Simulation summary

Compound  Space group  System  Functional  Remark  Result
Nb3N2  Immm, #71  temperature: 100  Boltzmann equation in the hybrid HSE06  without scattering by electrons; metallic, and in good metals electrons carry most of the heat; the lattice part leaves out scattering by electrons, so may be too high  mean lattice thermal conductivity at 100 K by the Boltzmann equation in HSE06 90.43 W/(m K); lattice thermal conductivity in its worst direction at 100 K by the Boltzmann equation in HSE06 71.59 W/(m K); ratio of the best direction's lattice thermal conductivity to the worst's at 100 K by the Boltzmann equation in HSE06 1.40
β-LaSc3(BO3)4  R32  temperature: 100  Boltzmann equation in the hybrid HSE06  -  mean lattice thermal conductivity at 100 K by the Boltzmann equation in HSE06 12.92 W/(m K); lattice thermal conductivity in its worst direction at 100 K by the Boltzmann equation in HSE06 12.35 W/(m K); ratio of the best direction's lattice thermal conductivity to the worst's at 100 K by the Boltzmann equation in HSE06 1.14; mean width of the phonons, as a share of their frequency, at 100 K by the Boltzmann equation in HSE06 0.50 %; share of the lattice thermal conductivity that is tunnelling between modes at 100 K by the Boltzmann equation in HSE06 0.87 %